Calculated properties

1. A15 AuV3: DFT-r2SCAN mean on-site force constant Φ_ii of V 127 N/m, mean on-site force constant Φ_ii of Au 192 N/m
2. cubic trivanadium silicide: DFT-r2SCAN mean on-site force constant Φ_ii of V 142 N/m, mean on-site force constant Φ_ii of Si 172 N/m